Simulation summary

formula  symmetry  theory  remark  result  measured
RhRe4Ti5  P4/mmm  r2SCAN  -  interband part of Im ε(ω) at a photon energy of 0.5 eV 105; interband part of Im ε(ω) at a photon energy of 0.75 eV 44; interband part of Im ε(ω) at a photon energy of 1 eV 52; interband part of Im ε(ω) at a photon energy of 1.25 eV 27; interband part of Im ε(ω) at a photon energy of 1.5 eV 22; interband part of Im ε(ω) at a photon energy of 2 eV 22  -
GaCu2AcS4  I222  r²SCAN shifted to the HSE06 gap  -  refractive index along the a axis at 589 nm 2.82; real part of the refractive index for E ∥ b at 589 nm 2.79; n (E ∥ c, λ = 589 nm) 2.73  -
Pm2RbF7  Cmmm  r²SCAN shifted to the HSE06 gap  4f levels left out  direct absorption onset at α = 1 μm⁻¹ 8.47 eV; computed offset of the absorption onset above the band gap 0.11 eV; direct absorption onset at α = 10 μm⁻¹ 10.17 eV; linear absorption coefficient (direct transitions, 589 nm) 0.00 per μm; η_max of an ideal 0.5 μm thick solar cell (direct transitions only) 0.0 %  -
BiDy  Fm-3m  r²SCAN+rVV10  -  ΔE_f -1.13 eV per atom  formation enthalpy = -45 kcal/mol (NaCl type)